crystal  system  theory  remark  result
OH-terminated amorphous HfO$_2$ (6.7 OH nm⁻²)  reaction O-H* + Hf(OiPr)4 → O-Hf(OiPr)3* + iPrOH (Hf(OiPr)4 = tetraisopropoxohafnium) at a full inhibitor layer of aniline (bound by aniline + OH* → C6H6N* + H2O; 4.2 per nm²), less one molecule per cell,, in-plane cell area 1.19 nm²  rev-vdW-DF2//r2SCAN+rVV10  not checked against measurements; from a constrained structure, not a true saddle; one patch of a glass that a learned potential made; the true top may be higher  transition-state energy (relative to the separated reactants) 0.01 eV; shift of the transition-state energy by the inhibitor (inhibited less uninhibited surface, each at its best site) 2.13 eV
TiN(111), with a full layer of O in the places of the next N, and H on one O in three  reaction O-[C6H11]* + Ru(EtCp)2 → O-Ru(EtCp)* + [C6H11]EtCp (Ru(EtCp)2 = bis(ethylcyclopentadienyl)ruthenium) at a full inhibitor layer of 3-hexyne (bound by hexyne + H* → C6H11*; 3.1 per nm²), 1.62 nm² cell, gas at 10 Pa  transition-state theory on rev-vdW-DF2//r2SCAN+rVV10  not checked against measurements; from a constrained structure, not a true saddle; other bonds change too; the final products' energy is unknown; with estimated vibrations  log10 of the net rate per site in s⁻¹, ignoring competing reactions (150 °C) -79.1; log10 of the net rate per site in s⁻¹, ignoring competing reactions (250 °C) -64.1; log10 of the net rate per site in s⁻¹, ignoring competing reactions (350 °C) -53.9